With N12, we obtain for a (100) film of Ag3Sn (about 9 Å thick ({11-20} on the underlying hexagonal axes), with Au for the outermost Ag) (remark: doubtful) a density of states within about 0.2 eV of the Fermi energy of 0.464 states/eV per atom.
Calculations on Heusler MnCu2In(110) (slab thickness = 6.5 Å) with PBEsol (remark: doubtful) yield a density of states within about 0.2 eV of the Fermi energy of 0.503 states/eV per atom.
Calculations on a thin (10-11)-oriented layer of PtAg2 (parent-cubic {511} orientation, thickness of about 11 Å, with replacement of the outermost silver by palladium) with HSE06 yield a density of states within about 0.2 eV of the Fermi energy of 0.355 states/eV per atom.
With HSE06, we obtain for NbRu5Al4(101) (P4/mmm) (slab thickness = 8.9 Å) a density of states within about 0.2 eV of the Fermi energy of 0.284 states/eV per atom.
With PBEsol, we obtain for a thin (11-20)-oriented layer of ScMoC2 (~8 Å thick, indexed on the ordered crystal's axes, outermost Sc replaced by Hf) a density of states within about 0.2 eV of the Fermi energy of 0.571 states/eV per atom, a spin polarization near the Fermi level of 2.94 % and a maximum local spin moment of 0.249 μ_B.
Calculations on TbCuSb2(100) (P4/nmm) (slab thickness = 8.6 Å) with PBEsol+SOC yield a density of states within about 0.2 eV of the Fermi energy of 2.149 states/eV per atom, a maximum local spin moment of 5.642 μ_B and a largest orbital moment magnitude on any atom of 1.815 μ_B.
With AM05, we obtain for TaMoSi(100) (Pnma) (slab thickness = 13.6 Å) a density of states within about 0.2 eV of the Fermi energy of 0.706 states/eV per atom.
With WC, we obtain for WPt8(001) (I4/mmm) (slab thickness = 7.8 Å) a density of states within about 0.2 eV of the Fermi energy of 1.164 states/eV per atom.
With HSE12, we obtain for NbNiB2(001) (Pnma) (slab thickness = 4.1 Å) a density of states within about 0.2 eV of the Fermi energy of 0.374 states/eV per atom.
With r2SCAN+D3(BJ), we obtain for Ca2Ga3Al(010) (Cm) (slab thickness = 4.5 Å) (remark: doubtful) a density of states within about 0.2 eV of the Fermi energy of 0.788 states/eV per atom.
Calculations on Pt6Ni5Zn(001) (Immm) (slab thickness = 17.2 Å) with r²SCAN yield a density of states within about 0.2 eV of the Fermi energy of 0.911 states/eV per atom, a spin polarization near the Fermi level of -64.66 % and a maximum local spin moment of 1.096 μ_B.
Calculations on CaCoMnGe2(100) (I-4m2) (slab thickness = 3.9 Å) with HSE06 yield a density of states within about 0.2 eV of the Fermi energy of 0.249 states/eV per atom, a spin polarization near the Fermi level of 85.14 % and a maximum local spin moment of 4.073 μ_B.
With BEEF-vdW, we obtain for the (001) surface of Hf2N (Pnnm) (4.8 Å film) a density of states within about 0.2 eV of the Fermi energy of 0.864 states/eV per atom.
With r²SCAN, we obtain for a (11-20) film of Pt2ZnGe2 (about 9 Å thick (on the ordered crystal's own axes), with Ni for the outermost Pt) a density of states within about 0.2 eV of the Fermi energy of 0.349 states/eV per atom.
Calculations on CoPt3Ni2(010) (C2/m) (slab thickness = 8.0 Å) with HSE06 yield a density of states within about 0.2 eV of the Fermi energy of 0.252 states/eV per atom, a spin polarization near the Fermi level of -23.15 % and a maximum local spin moment of 2.467 μ_B.
With r²SCAN, we obtain for Ni6Ge2Si (P-62m) a density of states within about 0.2 eV of the Fermi energy of 0.296 states/eV per atom.
Calculations on AgGa3Al(10-10) (P63mc) (slab thickness = 5.1 Å) with WC (remark: doubtful) yield a density of states within about 0.2 eV of the Fermi energy of 0.334 states/eV per atom.
Calculations on Ba2Sr2Zn(110) (I4/mmm) (slab thickness = 8.7 Å) with PBEsol yield a density of states within about 0.2 eV of the Fermi energy of 1.365 states/eV per atom.
Calculations on GaAlNAs (Pmn21) with PBEsol yield a density of states within about 0.2 eV of the Fermi energy of 0.078 states/eV per atom.
With HSE06, we obtain for a thin (001)-oriented layer of MgIn8 (approx. thickness 10 Å, Al instead of the outermost In) (remark: doubtful) a density of states within about 0.2 eV of the Fermi energy of 0.335 states/eV per atom.
Calculations on Zr5C2N3(110) (I4/mmm) (slab thickness = 9.2 Å) with PBEsol yield a density of states within about 0.2 eV of the Fermi energy of 0.220 states/eV per atom.
Calculations on Mg8Rh2Au(001) (C2/m) (slab thickness = 12.4 Å) with LDA (remark: doubtful) yield a density of states within about 0.2 eV of the Fermi energy of 0.350 states/eV per atom.
Calculations on a thin (10-10)-oriented layer of Cu2Al (parent-cubic {211} orientation, thickness of about 11 Å, with replacement of the outermost aluminum by platinum) with HSE06 yield a density of states within about 0.2 eV of the Fermi energy of 0.264 states/eV per atom.
Calculations on Cr2Rh3Pt4(001) (C2/m) (slab thickness = 15.3 Å) with PBEsol (remark: not the ground state) yield a density of states within about 0.2 eV of the Fermi energy of 1.412 states/eV per atom, a spin polarization near the Fermi level of 16.32 % and a maximum local spin moment of 2.047 μ_B.